First-principles data

According to r2SCAN, CuPdO$_{2}$ (space group Pmna) has a ρ of 7.25 g cm⁻³, an energy relative to the most stable decomposition products of -33 meV atom⁻¹ and a cohesion energy of 4.13 eV/atom.